{"compound": "TlCu₂O₂", "space_group": "Imma", "method": "r2SCAN", "formation energy [eV per atom]": -0.67}
{"compound": "Ba₇O₂H₇Cl₃", "space_group": "R3m", "method": "r²SCAN+rVV10", "formation energy [eV per atom]": -1.66}
{"compound": "Mo₃B", "space_group": "Cmcm", "method": "r2SCAN", "formation energy [eV per atom]": -0.24}
{"compound": "La₂SeS₂", "space_group": "Pnma", "method": "PBE", "formation energy [eV per atom]": -2.16}
{"compound": "Li₂BeF₄", "space_group": "Fd3̄m", "method": "HSE06", "formation energy [eV per atom]": -3.21, "measured": "Li2BeF4 (R-3): formation enthalpy = -543.4 kcal/mol (298 K)"}
{"compound": "Tl7O2F3", "space_group": "R3m", "method": "HSE06+D3", "formation energy [eV per atom]": -0.97}
{"compound": "YPt2Al", "space_group": "P63/mmc", "method": "r2SCAN", "formation energy [eV per atom]": -1.23}
{"compound": "Li₁₀Co₂O₇", "space_group": "I4̄m2", "method": "r2SCAN", "formation energy [eV per atom]": -1.78}
{"compound": "KCrO₂F₃", "space_group": "Pmm2", "method": "r²SCAN+rVV10", "formation energy [eV per atom]": -2.26}
{"compound": "Cs5Fe2(N3)F10", "space_group": "C2/m", "method": "r²SCAN+U", "formation energy [eV per atom]": -2.32}
{"compound": "rock-salt NaCl", "method": "r2SCAN", "formation energy [eV per atom]": -2.10, "measured": "formation enthalpy = -410.9 kJ/mol, or -2.129 eV/atom (rock salt (B1), 298 K)"}
{"compound": "La₂HfO₅", "space_group": "Cmcm", "method": "PBE", "formation energy [eV per atom]": -3.25}